Simulation summary

[DFT (PBEsol)] MgLiGe (F4̄3m): formation energy per atom = -0.17 eV atom⁻¹
[r2SCAN meta-GGA] Mo₂HgLaO₈ (P1̄): formation energy per atom = -2.33 eV atom⁻¹
[optB86b-vdW] SbAsTe3 (P-3m1): crystal density = 6.25 g/cc, E_hull (compound itself excluded from the hull) = 19 meV/atom
[r2SCAN+rVV10] Sb₃AsO₆ (R3̄m): maximum n⁷p²/(ρv) for Brillouin scattering = 994.8 10⁻⁹ m² s/kg, mean refractive index change per unit pressure = 58.37 10⁻³ per GPa, max. stress optical coefficient (SOC) = 31.47 per TPa, maximum acousto-optic figure of merit M_2 for longitudinal waves = 114.7 10⁻¹⁵ s³/kg
[HSE06 with spin-orbit coupling] Cs₃TlTe₂O₆ (P3̄): conduction-band-edge spin splitting calculated with HSE06 = 0.000 meV, HSE06+SOC band gap = 3.33 eV, VB-edge spin splitting Δ_v from HSE06 = 0.000 meV, α_R (CBM, HSE06) = 0.00 eV Å, HSE06 Rashba coefficient α_R at the VBM = 0.00 eV Å, difference between the minimum direct gap and the fundamental gap (HSE06+SOC) = 0.00 eV
[r2SCAN meta-GGA] ordered Ba₀.₅Ca₀.₅Si₂ (P3̄m1): V/N = 23.4 Å³ per atom
[r2SCAN meta-GGA] ReTi₂C₃ (P6₃/mmc): crystal density = 8.81 g/cc, E_hull (compound itself excluded from the hull) = 97 meV/atom, E_coh = 7.20 eV atom⁻¹, total density of states (TDOS) at E_F = 0.35 per eV per atom
[r2SCAN+rVV10] Y₂AsTe (R3̄m): formation energy per atom = -1.77 eV atom⁻¹
[r2SCAN meta-GGA] Ta₃CAs (Cmcm), (130) surface plane: workfunction = 3.99 eV
[HSE06 hybrid DFT] K₂Ti₂O₅ (potassium dititanate) (C2/m): calculated band gap = 5.05 eV
[r2SCAN meta-GGA] Sr3YCu3O8 (I4mm): crystal density = 5.72 g/cc, E_hull (compound itself excluded from the hull) = 58 meV/atom, E_coh = 5.10 eV atom⁻¹, total density of states (TDOS) at E_F = 0.19 per eV per atom
[a learned potential, at 300 K with vibrations, on a structure that the potential relaxed and DFT didn't] NiBi2Se (R-3m): finite-temperature volume V at 300 K (MLIP, vibrations included) = 24.13 Å³ per atom